Computed values

Q: What does DD-PBE0 on HSE06 geometries give for H at an interstitial site next to a C substitutional on B in c-BN (charge +1, spin 1/2, about C3v symmetry, nucleus: B with 4 N at 1.53 to 1.57 Å, 2.3 Å from the atom with the most spin, mean of 3 alike)?
A: The isotropic component of the boron-11 hyperfine interaction is 18.8 MHz, the axial part b of the boron-11 hyperfine tensor (where A∥ = a + 2b) is 2.24 MHz, the nuclear quadrupole coupling constant of ¹¹B is 0.63 MHz and the Voronoi spin population of the atom is 0.020 electrons.

Q: What does r2SCAN on HSE06 geometries give for a Be substitutional on Si next to a B substitutional on Si in 4H-SiC (4H polytype, charge 0, spin 1/2, on the hexagonal site of Si and the hexagonal site of Si, about C1 symmetry, nucleus: B with 4 C at 1.60 to 1.91 Å, part of the defect, 3.54 Å from the atom with the most spin) (remark: the cell is far too small for this state; in a test radical the isotropic part was over 25% off the all-electron value)?
A: The isotropic component of the boron-11 hyperfine interaction is -3.41 MHz and the axial part b of the boron-11 hyperfine tensor (where A∥ = a + 2b) is 0.53 MHz.